DFT results

formula; space group; case; functional; remark; surface energy [J/m2]
InScN2(010) surface; Cm; 3.5 Å film; DFT-PBEsol; -; 1.35
TiIrSi2(010) surface; P21/m; 6.0 Å film; DFT (r2SCAN); doubtful: it includes the strain energy of another functional's geometry; 1.46